According to WC, Ni2PtFe (R-3m) has a density of states within about 0.2 eV of the Fermi level of 1.065 states/eV per atom, a mean Fermi velocity of 3.247 10⁵ m/s, a spin polarisation near the Fermi level of -64.33 % and a largest spin moment on one atom of 2.740 μB.

At the PBEsol level, TiZrN2 (R-3m) (-1% biaxial strain in the (0001) plane) shows a density of states within about 0.2 eV of the Fermi level of 0.361 states/eV per atom.

At the PBEsol level, NbS2 (P42/mnm) shows a density of states within about 0.2 eV of the Fermi level of 0.522 states/eV per atom.

According to PBEsol, NiPtSi2 (Pmn21) has a density of states within about 0.2 eV of the Fermi level of 0.253 states/eV per atom.

According to r2SCAN, Nb2V3C5 (I4/mmm) has a density of states within about 0.2 eV of the Fermi level of 0.535 states/eV per atom.

According to PBE+D3(BJ), hcp Ag (+3% biaxial strain in the (0001) plane, other dimensions held) has a density of states within about 0.2 eV of the Fermi level of 0.294 states/eV per atom, a mean Fermi velocity of 13.01 10⁵ m/s and a mean in-plane stress, positive in tension of 6.271 GPa.

According to r2SCAN, Ni2CoFe (Pmm2) (-0.5% uniaxial strain along [001]) has a density of states within about 0.2 eV of the Fermi level of 0.895 states/eV per atom, a mean Fermi velocity of 2.965 10⁵ m/s, a spin polarisation near the Fermi level of -68.37 % and a largest spin moment on one atom of 2.960 μB.

According to PW91, a nanosheet of TaS2 has a density of states within about 0.2 eV of the Fermi level of 0.515 states/eV per atom.